DFT results

Within scalar-relativistic MP2, a pair of neutral Be and Zr atoms in vacuum (head-on approach along the lowest potential curve found, at the stated c.m. energy) (remark: not checked against measurements) is found to have a distance of closest approach (at 1 eV) of 1.810 Å, a distance of closest approach (at 3 eV) of 1.574 Å, a distance of closest approach (at 10 eV) of 1.270 Å, a distance of closest approach (at 30 eV) of 1.028 Å, a distance of closest approach (at 100 eV) of 0.769 Å and a distance of closest approach (at 300 eV) of 0.543 Å.